Zr<sub>3</sub>NiO (space group No. 63) by r²SCAN -> net magnetic moment μ 0.00 Bohr magnetons per atom
CuIn<sub>2</sub>PS<sub>2</sub> (space group No. 119) by r²SCAN -> net magnetic moment μ 0.00 Bohr magnetons per atom